1. monoclinic Li3SbO4 in P2/c, C_{O}, Wyckoff site 4g, x = 0.28, y = 0.4, z = 0.51, growth conditions minimizing the defect's E_form: r²SCAN with HSE06 band edges E_form at the VBM (q = +3) -1.99 eV, E_form at the VBM (q = +2) 0.00 eV
2. CdZnTe2 in P-4m2: r²SCAN+rVV10 linear thermal expansion coefficient αa at 300 K 7.9 ×10⁻⁶ K⁻¹, thermal expansion coefficient along the b axis at 300 K 7.9 ×10⁻⁶ K⁻¹, c-axis CTE at 300 K 5.3 ×10⁻⁶ K⁻¹
3. Sr2PdO4 in Pbam: r²SCAN effective mass of the electron polaron 4.0 m0, polaron effective mass mp* (holes) 3.0 m0
4. HgSbP in P3m1: r²SCAN+rVV10 electric field gradient (EFG) Vzz at mercury nuclei -11.0 ×10²¹ V/m², asymmetry parameter of the electric field gradient at Hg 0.00, Hg quadrupolar coupling constant CQ (absolute value) 103 MHz, highest pure quadrupole resonance frequency of mercury 51.3 MHz
5. trigonal AgCuZnF6 in P-31c, evaluated at temperature T = 300 K: r²SCAN lattice thermal conductivity κL of an individual 100 nm crystallite along the a axis 2.1 W/mK, lattice thermal conductivity along the b axis within a single 100 nm grain 2.1 W/mK, lattice thermal conductivity along the c axis within a single 100 nm grain 1.2 W/mK
6. epsilon-Fe2O3: r²SCAN + SOC MAE density 0.15 MJ/m³, MAE 0.025 meV per magnetic atom [measured: Fe2O3 (inverse spinel, Fd-3m): magnetic anisotropy constant = -0.00464 MJ/m³]
7. monoclinic AuS3O9F3 in P21/c, 197Au Mössbauer effect: r²SCAN+rVV10 Au Mössbauer ΔEQ -1.42 mm/s, electric field gradient (EFG) Vzz at gold nuclei -13.3 ×10²¹ V/m², asymmetry parameter of the electric field gradient at Au 0.17
8. orthorhombic ordered Bi2Se1.5S1.5 in Pmc21, free holes: HSE06 + SOC peak τ-scaled power factor σS²/τ at 600 K 12 ×10¹⁰ W/(m K² s), peak τ-scaled power factor σS²/τ at 900 K 23 ×10¹⁰ W/(m K² s)
9. tetragonal Zr6NbAu in I4/mmm: r²SCAN electric field gradient (EFG) Vzz at gold nuclei 1.86 ×10²¹ V/m², asymmetry parameter of the electric field gradient at Au 0.00
10. orthorhombic Al4CO4 in Cmc21, vanadium replacing Al, at (0, 0.4, 0.08) on Wyckoff site 4a, growth optimized to form this defect: r²SCAN with HSE06 band edges E_form at the VBM (q = +2) -0.56 eV, E_form at the VBM (q = +1) 0.43 eV
11. Cu2HfSe3 in C2/m: r²SCAN + SOC (remark: The undoped crystal's own electrons and holes change the coefficient by 10 μV/K or more up to 10¹⁸ per cm³ at 600 K and up to 10¹⁹ at 900 K, and the second set's often at heavier doping and lower temperature too. Those values, of which some even have their sign reversed, hang on the gap, and on giving electrons and holes the same relaxation time. r2SCAN usually makes a gap too narrow) electrical conductivity divided by relaxation time (undoped, third-best conducting axis, 300 K) 6.6e-07 ×10¹⁸ per Ω m s
12. orthorhombic Ti2IrZn in Cmcm: r²SCAN electric field gradient (EFG) Vzz at iridium nuclei -6.74 ×10²¹ V/m², asymmetry parameter of the electric field gradient at Ir 0.33
13. tetragonal Ca2Pd3AuSi4 in P-4m2: r²SCAN electric field gradient (EFG) Vzz at gold nuclei 0.53 ×10²¹ V/m², asymmetry parameter of the electric field gradient at Au 0.00
14. monoclinic Cs2UO2Cl4 in C2/m, evaluated at temperature T = 300 K: r²SCAN+rVV10 percent 4-phonon contribution to τ⁻¹ of heat-carrying phonons 13, percentage contribution of tunneling to thermal conductivity 16
15. NaPuCl4 in P4/mmm: r²SCAN+rVV10 computed VBM–CBM gap 0.6 eV
16. monoclinic Ca6Sb2AsP in P21/c, Sb_{As}: DD-RSH-CAM ε(2+/+) − Ev 0.07 eV, Ec − ε(2+/+) 1.81 eV, ε(+/0) − Ev 0.13 eV, Ec − ε(+/0) 1.75 eV